Computed values

## As₂B₆N₃P (space group P31m)
MACE-MPA-0 (machine-learned potential) results
remark: doubtful: the cell and its end members may not have kept one structure
energy of mixing from B2NP and B2NAs in the P3m1 structure: 6.882 meV/atom